First-principles data

## tetradymite-type Sb2SeTe2, Cl_{Se}, (0001) biaxial strain ε∥ = -0.8% (ordered-cell indexing), 1 of 7 sublattice sites
PBE+D3(BJ) results
calculated E_gap (HOMO-LUMO): 0.000 eV

## ordered In0.6Ga0.4N [Cm, #8]
GGA-PBEsol results
calculated E_gap (HOMO-LUMO): 0.120 eV

## BiSb3Te6 [P1, #1], Te_{Sb}× (site 1 of 3), 30-site supercell
LDA results
calculated E_gap (HOMO-LUMO): 0.000 eV

## InGaO3 [R32, #155], N_{O} (next to 2 Ga and 2 In), N doping level: 16.7%
PBE0@PBE results
calculated E_gap (HOMO-LUMO): 2.079 eV
net magnetic moment of the simulation cell (spin only): 1 Bohr magnetons
maximum local spin moment: 0.261 Bohr magnetons

## ordered Ge0.25Si0.75O2 [Immm, #71], Ag_{Si} (site 2 of 2), 1 out of 9
GGA-PBE results
calculated E_gap (HOMO-LUMO): 0.000 eV

## GaAlN2 [P3m1], Mn substituting for Al (site 2 of 2), under +2% of biaxial strain in the (0001) plane, 12.5% Mn
PBE0 results
calculated E_gap (HOMO-LUMO): 2.147 eV
net magnetic moment of the simulation cell (spin only): 4 Bohr magnetons
maximum local spin moment: 3.291 Bohr magnetons

## ordered Sn0.1Ge0.1Si0.8 [R3m, #160], Cu_{i}×, 30-site supercell
LDA results
calculated E_gap (HOMO-LUMO): 0.000 eV

## WMoSSe3 [Pmn21, #31], P_{Se} (site 2 of 3), P doping level: 16.7%
PBE+D3(BJ) results
calculated E_gap (HOMO-LUMO): 0.000 eV

## K6MnO4 [P63mc, #186], In_{Mn}, 1 out of 4
RPBE results
remark: doubtful: the moment doesn't fit the electron count, so bands are partly filled on this k-mesh
calculated E_gap (HOMO-LUMO): 0.000 eV

## ordered Ge0.5Si2.5N4 [Pm, #6], N_{i}×, 42-site supercell
HSE06@PBE results
calculated E_gap (HOMO-LUMO): 2.441 eV
net magnetic moment of the simulation cell (spin only): 1 Bohr magnetons
maximum local spin moment: 0.162 Bohr magnetons

## SnSi11 [Cm], Ga substituting for Si (site 1 of 11), 4.55% Ga
GGA-PBEsol results
calculated E_gap (HOMO-LUMO): 0.000 eV

## Cd2ZnS3 [P3m1], Sb substituting for S (next to 4 Cd), 1 in 12
r2SCANh results
calculated E_gap (HOMO-LUMO): 0.000 eV

## TiSnSe4 [P3m1, #156], substitutional vanadium on the titanium site, 1 out of 4
GGA-PBE results
remark: doubtful: the moment doesn't fit the electron count, so bands are partly filled on this k-mesh
calculated E_gap (HOMO-LUMO): 0.000 eV

## ordered In0.75Ga0.25P [Cm, #8], Ga_{P}× (site 2 of 4), 32-site supercell
PBE+D3 results
calculated E_gap (HOMO-LUMO): 0.000 eV

## Ga2InSb3 [P3m1, #156], Sn_{In}, 1 out of 4
GGA-PBEsol results
calculated E_gap (HOMO-LUMO): 0.000 eV

## NaCdSb [Pnma, #62]
GGA-PBEsol results
calculated E_gap (HOMO-LUMO): 0.017 eV